Computed values

ordered Sc2Al0.5In0.5Si2 (P4/m, tetragonal) by mBEEF → optical reflectance for 589 nm light 52.32 %, refractive index at a wavelength of 589 nm 3.837, extinction coefficient κ (λ = 589 nm) 2.965, refractive index at a wavelength of 193 nm 1.582, extinction coefficient κ (λ = 193 nm) 2.430
lanthanum gadolinium oxide (LaGdO3) (P2/c, monoclinic) by DFT-PBEsol → minimum optical phonon frequency ω_min at the Γ point (imaginary modes negative) 53.10 cm⁻¹
Ta4Pt5 (I4/mmm, tetragonal) by DFT (LDA) (remark: doubtful: it includes the strain energy of another functional's geometry) → heat of formation -0.52 eV atom⁻¹
Nb3Mo3GaGe (R3, rhombohedral) by DFT-PBEsol → bulk modulus B0 218 GPa
AuP3O8 (C2/m) by DFT (LDA) → V/N 11.7 Å^3/atom
niobium(II) oxide (NbO) (I-4m2, tetragonal) by DFT-PBEsol → heat of formation -1.58 eV atom⁻¹ [measured: NbO (Pm-3m): formation enthalpy = -406 kJ/mol (298 K)]
CdHg4Se5 (I-4) by DFT-HSE06 → heat of formation -0.39 eV atom⁻¹
C5H10N10S2 (P-1, triclinic) by rVV10 (remark: without LO-TO splitting) → ω_max(Γ) 3063 cm⁻¹